| crystal | symmetry | case | method | remark | result |
|---|---|---|---|---|---|
| bare Re(0001) facet | - | reaction CoCp(CO)2 → Co(C5H5)(CO)* + CO* (dissociative adsorption), lateral cell area of 1.05 nm² | RPBE//r2SCAN+rVV10 | not checked against measurements | adsorption energy before reaction (negative if bound) -1.45 eV; reaction energy (from the separated reactants to the product) -1.82 eV; reaction energy (from the separated reactants to the product, at the best site found) -2.12 eV |
| TiN(100) with each replaced N exchanged for 3 F, 2.8 per nm², starting from the bare surface | - | recoil ejection of F from the surface, F atom 2.13 Å below the topmost atom, with 4 F-Ti bonds to the surface, 7.93 eV recoil along the outward surface normal, 0.71 nm² cell, 0 K, single trajectory | r2SCAN molecular dynamics | the fragment may still share charge with the slab where its flight was stopped | rise of the F (at 6.05 fs) 0.54 Å; rise of the F (at 12.34 fs) 1.08 Å; rise of the F (at 17.98 fs) 1.52 Å; rise of the F (at 25.53 fs) 2.05 Å; rise of the F (at 34.14 fs) 2.57 Å; rise of the F (at 43.79 fs) 3.08 Å |
| β-Si3N4(0001) with 6.0 NH2 and 6.0 NH per nm² | - | band of the symmetric N-H stretch of NH2 bonded to Si (one mode per cell) at the reacting site after the step N-H* + Hf(NEtMe)4 → N-Hf(NEtMe)3* + HNEtMe, 1.5 nm² cell | rev-vdW-DF2 | the product may have lower forms | mean length of the stretching bonds 1.023 Å |
| SiC (carborundum) | F4̄3m, no. 216 | (110) equi-biaxial tensile straining with free Poisson relaxation perpendicular to the plane | r2SCAN | - | volume change (at 12% biaxial strain) 23.6 %; volume change (at 14% biaxial strain) 28.0 %; volume change (at 16% biaxial strain) 32.5 %; volume change (at 18% biaxial strain) 37.1 %; volume change (at 20% biaxial strain) 41.9 %; volume change (at 22% biaxial strain) 46.7 % |
| pristine rutile SnO₂(110) | - | ligand transfer O* + COF2 → O-COF* + F*, which hands F to a top Sn atom (originally bonded to 5 O), A = 1.29 nm² per surface cell | r2SCAN+rVV10 | sensitive to the slab's thickness | length of the new F-Sn bond in the product 1.92 Å; length of the new C-O bond in the product 1.29 Å |
| In-Ga-Zn oxide (amorphous, 1:1:4 metal atomic ratio) | - | O atom (bonded to 1 Ga and 2 Zn; 2.96 Å from the defect) at an O vacancy (charge +2; the missing O was bonded to 4 Zn; nearest metals Zn at 1.9 Å, Zn at 2.0 Å, Zn at 2.2 Å, Zn at 2.5 Å and Zn at 3.4 Å) | r2SCAN | not checked against measurements; a learned potential made the glass; includes a lasting rearrangement of the glass; without the cell's charged background, about 0.2 eV higher per unit of positive charge; with the core hole its sign may differ | initial-state O 1s binding-energy shift (relative to its element's mean in the defect-free film) 0.48 eV; initial-state O 1s binding-energy shift (relative to the same atom without the defect) 0.53 eV |
| the reaction CH3C* → CH3* + C* on Ni/Si-terminated NiSi(010) (axes b < a < c) | - | - | rev-vdW-DF2 | not checked against measurements | reaction energy (each species adsorbed separately) 0.11 eV |
| Ga-O bond breaking by HCl(aq) in Ga₂O₃ modeled as a Ga(OH)₂(H₂O)-OGa(OH)₂(H₂O) cluster | - | pathway with the new ligand coordinating to the metal first, 3 additional explicit waters, preformed etchant complex at 1 mol/L | ωB97M-V/C-PCM//B3LYP-D4 | this method missed its lab check; the change with temperature is unreliable; the metal has fewer neighbors than in many solids, so may react far more easily than its film; the metal may hold too few waters; ωB97M-V's barriers on metals are below measured ones; forms with a further bridge, which can be much lower, were left out | log10 of the Eyring rate per bond in s⁻¹ (80 °C, 1 mol/L of preassociated etchant) 9.0 |
| N on Si's site with added H near the interface of Si2N2O on Si(001) | - | 3.9 Å into the Si from interface 1 | HISS | one site in one model; includes a wider rearrangement of the stack; an unsure charge correction; the same calculation in HSE06 missed its lab check | transition level above valence band of Si (+1/0) 1.28 eV |
| (2×2) fcc-hollow O adlayer (0.25 ML) on Ir(111) with a further 3.9 F per nm² adsorbed | - | reaction F(g) → F(surface), A = 1.02 nm² per surface cell | RPBE//r2SCAN+rVV10 | r2SCAN+rVV10 missed its lab check | mean reaction energy (from zero up to this coverage) -3.15 eV |
| α-AlF₃(011̄2) (CN = 5 site) | - | ligand transfer F* + HI → I* + HF, which hands I to a top Al atom (originally bonded to 5 F), A = 1.92 nm² per surface cell | RPBE//r2SCAN+rVV10 | not checked against measurements | energy of the most strongly bound state found (relative to the separated reactants) -0.28 eV; reaction energy (from the most strongly bound state found to the separated products) 1.05 eV |
| gas-phase reaction Ti(N(CH3)2)4 + cyclo[NHSiH2NHSiH2] → Ti(NHSiH2NHSiH2N(CH3)2)(N(CH3)2)3 | - | second reactant: a molecular model of a silazane ring of two Si; surface modeled: silicon nitride | ωB97M-V//ωB97X-D3(BJ) | not checked against measurements; a structure keeps a stray imaginary mode | reaction enthalpy at 298 K -119.6 kJ/mol; Gibbs energy of reaction at 100 °C and 1 bar -52.7 kJ/mol; Gibbs energy of reaction at 200 °C and 1 bar -34.3 kJ/mol; Gibbs energy of reaction at 300 °C and 1 bar -16.0 kJ/mol; Gibbs energy of reaction at 400 °C and 1 bar 2.2 kJ/mol |
| otherwise clean GaN(11-20) | - | reaction Cl* + H* → HCl(g) (recombinative desorption) at two bonded surface atoms (Ga-Cl and N-H), 1.14 nm² cell | RPBE//r2SCAN+rVV10 | r2SCAN+rVV10 missed its lab check on barriers; other bonds change too; the saddle covers only part of the step | activation barrier 1.82 eV; reverse barrier (from an intermediate) 1.82 eV; overall barrier (largest rise from any state to a later one, desorption included) 1.82 eV |
| amorphous ZnSnO3 | - | reaction Zn-O + H2 → Zn-H + H-O of one molecule with one Zn-O bond, at the bond with the lowest transition state found | rev-vdW-DF2 on r2SCAN+rVV10 geometries | barely checked against measurements; a learned potential made the glass; probably about 0.2 eV too low, to judge by coupled cluster on molecules; the search is unsure in glasses with a metal; reducing the cations instead may be far more favourable; the molecule may have easier ways to react | activation barrier (from the molecule's lowest state beside the bond) 0.31 eV |
| amorphous In-Ga-Zn oxide (In:Ga:Zn = 1:2:1) | - | O atom (bonded to 1 In and 2 Ga; 3.86 Å from the defect) at an O vacancy with one H 2.4 Å away (charge -1; as H on metal; the missing O was bonded to 3 Ga; the metals nearest to the vacant site are Ga at 1.4 Å, Zn at 2.0 Å, Ga at 2.3 Å, Zn at 3.0 Å and Ga at 3.2 Å) | r2SCAN | such values missed their lab check; a learned potential made the glass; metals trap two of the electrons, and in HSE06 such forms are almost never as stable as charge +1 | quadrupole coupling C_Q of ¹⁷O 5.74 MHz; field-gradient asymmetry η 0.54 |
| In-Ga-Zn oxide (amorphous, 2:3:1 metal atomic ratio) | - | O atom (bonded to 1 In and 2 Ga; 3.53 Å from the defect) at interstitial H (charge +1; as a hydroxyl; nearest metals Ga at 2.4 Å, Ga at 2.7 Å, Ga at 2.7 Å, Ga at 3.4 Å and In at 3.5 Å) | r2SCAN | such values missed their lab check; a learned potential made the glass | quadrupole coupling C_Q of ¹⁷O 5.13 MHz; field-gradient asymmetry η 0.27 |